DFT results

formula & space group & functional & B0 [GPa] \\
\hline
ThIr2Si2 & I4/mmm & r²SCAN & 200 \\